Simulation summary

| compound | space group | system | functional | remark | computed band-gap energy [eV] |
|---|---|---|---|---|---|
| U2N2Te | I4/mmm | (1 0 1) slab, 7.3 Å thick film | HSE06 | doubtful | 1.34 |